r²SCAN on HSE06 geometries predicts that the N_O–H_i center in theta-alumina (charge -1, spin 1/2, on the O site with 3 Al at a mean 1.83 Å, about Cs symmetry, nucleus: O with 3 Al at 1.78 Å, 2.93 Å from the atom with the most spin) (remark: this charge is never the stable one) has a ¹⁷O nuclear quadrupole coupling e²Qq/h of 2.85 MHz and a site spin magnetisation (Voronoi-cell integration) of 0.069 electrons.

r²SCAN ΔSCF on HSE06 geometries predicts that a Zn atom (bonded to 3 O at 1.99 to 2.12 Å and 1 Zn at 2.48 Å; 2.0 Å from the defect's centre; 7.3 Å into the amorphous In3GaZn2O8 from the other interface) at an O vacancy (charge 0; 6.8 Å into the amorphous In3GaZn2O8 from the interface) in a stack of amorphous In3GaZn2O8 capped with amorphous Al2O3 (remark: atoms' shifts narrowly missed their lab check; one small model of the interface; includes a wider rearrangement of the stack; atoms move off their sites) has a Zn 2p core-electron binding energy shift (ΔCEBE), zeroed at the interior average of the amorphous In3GaZn2O8 film without the defect of -0.25 eV.

hybrid DFT (HSE06) gives an O vacancy near the interface of ZrO2/SiO2 on Si(001) (2.8 Å into the amorphous ZrO2 from interface 3, the second interface of SiO2 with ZrO2, at a site bonded to 4 Zr) (remark: one site in one model) a total spin moment in charge state +1 of 1 Bohr magnetons, a R_min(Zr-Zr) across the vacancy (charge +1) of 3.38 Å and a Hirshfeld spin moment of the Zr atom carrying the most spin, charge state +1 of 0.27 Bohr magnetons.

r²SCAN+rVV10 predicts that the reaction GeCl3* + H* → GeCl2* + HCl(g) (elimination from an adsorbed fragment; the group's Cl leaves with the other site's H, and its Ge atom bonds to that site) at two bonded surface atoms (Ge-GeCl3 and Ge-H) on otherwise hydrogen-covered (110) surface of silicon (1.25 nm² surface cell) (remark: not checked against measurements; the saddle may be that of another motion) has an activation energy Ea of 2.04 eV, a reverse barrier height measured from the adsorbed product state of 0.23 eV and an effective activation barrier E_eff (maximum height of any state above any preceding state, desorption included) of 2.06 eV.